CdAl2Se4 (Fd-3m): theory against experiment

Lattice constant a
- calculated, DFT (LDA): 10.74 Å
- calculated, DFT-PBE: 10.96 Å
- calculated, DFT-PBEsol: 10.82 Å
- experiment: 10.77 Å (spinel, metastable high-pressure phase)

Density
- calculated, DFT-r2SCAN: 4.99 g/cm³
- calculated, DFT (LDA): 5.173 g/cm³
- calculated, DFT-PBE: 4.861 g/cm³
- calculated, DFT-HSE06: 5.01 g/cm³
- calculated, r2SCAN+rVV10: 5.05 g/cm³
- calculated, DFT-PBEsol: 5.051 g/cm³
- experiment: 5.13 g/cm³ (spinel, high-pressure phase, made at 4.5 GPa and 400 C, X-ray density)